Calculated properties

When rubidium sodium rhodium fluoride (Rb₂NaRhF₆) in No. 225 is calculated with optB88-vdW, the lowest zone-center optical phonon frequency (negative if imaginary) is 37.02 cm⁻¹.
When GaAlAsSb in No. 156 is calculated with r2SCAN, the stiffness matrix element C13 is 26.32 GPa, the stiffness matrix element C33 is 139.5 GPa, the stiffness matrix element C44 is 30.54 GPa, the polycrystalline Poisson's ratio ν (Hill average) is 0.246, the empirically estimated Vickers hardness is 5.799 GPa and the polycrystalline longitudinal elastic wave velocity v_l is 4.919 km/s.
We ran MACE-MPA-0 (machine-learned potential) on intermetallic LaPdGa₃ in No. 107 and found that its stiffness matrix element C44 is 40.85 GPa, its polycrystalline Poisson's ratio ν (Hill average) is 0.317, its polycrystalline longitudinal elastic wave velocity v_l is 4.009 km/s, its polycrystalline shear wave velocity is 2.077 km/s and its elastic Debye temperature θ_D is 252.7 K.
We ran LDA on In2GaAlSb4 in Pmm2 and found that its V/N is 30.8 Å³/atom.
When intermetallic TiAl in No. 51 is calculated with TPSS, the V/N is 15.9 Å³/atom.
When intermetallic Cu₂In in No. 227 is calculated with optB88-vdW, the V/N is 15.3 Å³/atom.
When intermetallic Pt₃Au₂Cu in No. 164 (-1.5% uniaxial strain along [1-100]) is calculated with PBEsol (remark: without LO-TO splitting), the highest Γ-point phonon frequency is 245 cm⁻¹.
We ran MACE-MPA-0 (machine-learned potential) on strontium ruthenium cobalt arsenide (SrRuCoAs₂) in No. 119 and found that its lowest zone-center optical phonon frequency (negative if imaginary) is 95.40 cm⁻¹.
When calcium chromium manganese phosphide (CaCrMnP₂) in No. 119 (+3% biaxial strain in the (100) plane, other dimensions held) is calculated with vdW-DF2, the mean density of states in a window of roughly ±0.2 eV centred on E_F is 0.568 states/eV per atom, the spin polarisation near the Fermi level is -25.07 % and the largest local spin magnetic moment μ_spin is 1.755 Bohr magnetons.
We ran PBEsol on MgHg₃Se₃Te in No. 156 and found that its ΔH_f is -0.42 eV atom⁻¹.
We ran LDA on intermetallic CdCoNiPb in No. 216 (on the lattice of CdRhNiPb) and found that its total magnetic moment per atom is 0.25 Bohr magnetons per atom.
When V₂AlC MAX phase in No. 194 (-3% uniaxial strain along [11-20]) is calculated with SOGGA (remark: without LO-TO splitting), the highest Γ-point phonon frequency is 758 cm⁻¹.
We ran PBEsol on Mg2AgAl in P63/mmc and found that its ΔH_f is -0.11 eV atom⁻¹.
We ran HSE06 on RbKIn2PbSn in Imm2 and found that its formation energy referenced to the P4mm phases of Rb₂In₂PbSn and K₂In₂PbSn is 1.445 meV atom⁻¹.
We ran HSE12 on L10 ZnPt (on the lattice of MnPt) and found that its calculated E_gap is 0.00 eV.
We ran HSE06 on intermetallic Ta₂RhAl₃ in No. 194 (remark: without LO-TO splitting) and found that its highest Γ-point phonon frequency is 534 cm⁻¹.
We ran PBEsol on Mo2PtCo in Pmm2 and found that its calculated E_gap is 0.00 eV.
When CsGeSbI₆ in No. 149 (at 4 GPa) is calculated with PBE0, the lowest zone-center optical phonon frequency (negative if imaginary) is -30.01 cm⁻¹.
When zirconium vanadium carbide (Zr₅VC₆) in No. 164 is calculated with PBEsol, the mean density of states in a window of roughly ±0.4 eV centred on E_F is 0.276 states/eV per atom, the G_H is 170.4 GPa, the VRH-averaged elastic modulus E is 415.2 GPa, the stiffness matrix element C11 is 465.1 GPa, the stiffness matrix element C12 is 128.0 GPa and the stiffness matrix element C13 is 142.9 GPa.
We ran PBEsol on PbGeSi₂O₈ in No. 71 and found that its conduction-band effective mass is 0.24 m₀.
We ran rev-vdW-DF2 on zirconium selenide (ZrSe) in No. 194 and found that its V/N is 19.8 Å³/atom.
When Mg5Zn2O7 in I4/mmm (at 2.5 GPa) is calculated with PET-MAD-S 1.6+D3(BJ) (machine-learned potential), the V/N is 9.1 Å³/atom.
We ran EAM (force field) on intermetallic FeNi₅ in No. 65 and found that its compression modulus is 167 GPa.
When intermetallic IrPt₂Fe in No. 47 is calculated with MN15-L (remark: not the ground state), the total magnetic moment per atom is 1.23 Bohr magnetons per atom.
When BaMg2As2 in Fddd is calculated with r2SCAN, the energy difference ΔE with respect to the I4/mmm phase is 30.54 meV atom⁻¹.
We ran HSE06 on AuSbSe₂ in No. 166 and found that its calculated direct band gap is 1.945 eV.
We ran optB88-vdW on Al₄GeO₈ in No. 12 (+2% uniaxial strain along [100]) and found that its calculated direct band gap is 4.161 eV.
We ran PBEsol on yttrium cobalt ruthenium phosphide (Y₂CoRu₃P₄) in No. 21 (+1% biaxial strain in the (001) plane) and found that its V/N is 15.0 Å³/atom.
When B₅N₃PAs in No. 44 is calculated with GFN1-xTB (tight binding), the G_H is 204.6 GPa, the VRH-averaged elastic modulus E is 486.4 GPa, the polycrystalline Poisson's ratio ν (Hill average) is 0.189, the empirically estimated Vickers hardness is 30.89 GPa and the polycrystalline longitudinal elastic wave velocity v_l is 11.54 km/s.
We ran PBEsol on sodium aluminum bismuth hydride (NaAlBiH) in No. 186 and found that its ΔH_f is -0.15 eV atom⁻¹.
When intermetallic NbW₄Mo in No. 12 (+3% uniaxial strain along [010]) is calculated with HSE06, the calculated E_gap is 0.00 eV.
We ran LDA on intermetallic TiMo₃ in No. 225 and found that its mean density of states in a window of roughly ±0.2 eV centred on E_F is 0.752 states/eV per atom and its mean carrier speed at the Fermi energy is 5.915 10⁵ m/s.